Simulation summary

Compound	Case	Functional	Remark	Adsorption energy, negative when adsorption is favourable [eV]
EtI adsorbed on dried amorphous SiO2, with strained, exposed Si and 1.4 free OH per nm²	associative (non-dissociative) adsorption at 0.69 nm⁻²	ωB97M-V//r2SCAN+rVV10	the same calculation in r2SCAN+rVV10 missed its lab check; one small patch, and a learned potential made the glass; the surface is metastable, as it has a lower form	-0.67
HfCl$_{4}$ adsorbed on silicon (100)-(2×1) with one NH$_{2}$ and one H on every dimer, the NH$_{2}$ groups lined up on the same side of the row	associative (non-dissociative) adsorption at 0.85 nm⁻²	CCSD(T)-corrected RPA+rSE//r2SCAN+rVV10	not checked against measurements	-1.96